DFT results

optB88-vdW//rev-vdW-DF2 predicts that 1,3-CHD_ads → cyclo[CH2CHCHCHCHCH]_ads + H_ads on the (0001) facet of Ru (chd: 1,3-cyclohexadiene) (remark: the same calculation in rev-vdW-DF2 missed its lab check) has an ETS − EIS, with the adsorbed reactant as initial state of 0.09 eV and a TS energy vs. gas-phase reactant of -2.20 eV.

r2SCAN+rVV10//rev-vdW-DF2 predicts that the dissociation of adsorbed MoOBr3 into adsorbed MoOBr2 and Br on C-precovered Mo(110) (8.9 C atoms per nm²) (supercell area of 1.12 nm²) (remark: the same calculation in rev-vdW-DF2 missed its lab check on clean surfaces' barriers; the surface itself rearranges; an adsorbed state may be short-lived; the layer has a lower arrangement that the search missed; may include a further rebuilding of the surface) has an ETS − EIS, with the adsorbed reactant as initial state of 0.01 eV.